crystal & space group & system & theory & remark & result & measured \\
\hline
trigonal Sc2Ge2Te5 & P-3m1 & -3.6% uniaxial strain along [0001] & rev-vdW-DF2 & - & ΔE vs. the undeformed cell 5.983 meV/atom; uniaxial stress (tension positive) -1.889 GPa & - \\
HfCoPtSi2 & Cmme & - & r2SCAN meta-GGA & - & volume 14.5 Å^3/atom & - \\
hexagonal Ti4GaC2Bi & P-6m2 & - & DFT (PBE) & - & volume 15.0 Å^3/atom & - \\
cubic LaFeO3 & Pm-3m & at 2.5 GPa & r2SCAN meta-GGA & doubtful & net spin moment 0.80 Bohr magnetons per atom & LaFeO3 (orthorhombic perovskite, Pnma) at ambient pressure: saturation moment per atom 0.0088 μB (single crystal, in a saturating field, weak ferromagnetic moment of canted antiferromagnet) \\
trigonal Hg2Sb2Te5 & P3m1 & P3m1 order with 43% unlike pairs & DFT-LDA & doubtful: it includes the strain energy of another functional's geometry & total energy with respect to the P-3m1 configuration with 29% unlike-atom pairs 25.29 meV/atom & - \\
trigonal FePt2 & P-3m1 & on the lattice of FeCo2 & PW91 & - & net spin moment 0.89 Bohr magnetons per atom & - \\
hcp cadmium & - & at 8 GPa & WC & - & basal-plane resistivity scaling figure of merit (ρ0λ) 13.26 10⁻¹⁶ Ω m²; ρλ along the c-axis 9.511 10⁻¹⁶ Ω m² & - \\
orthorhombic ordered Ti0.2Zr0.8N & Immm & - & SevenNet-0 (machine-learned potential) & - & E_f -1.70 eV atom⁻¹ & - \\